Simulation summary

## CuZn$_{2}$AlS$_{4}$ (I$\bar{4}$)
r2SCAN results
calculated E$_{g}$: 2.2 eV

## Li$_{4}$Cu$_{2}$NbVS$_{8}$ (P$\bar{4}$m2)
HSE06 results
magnetic moment per atom: 0.0 Bohr magnetons per atom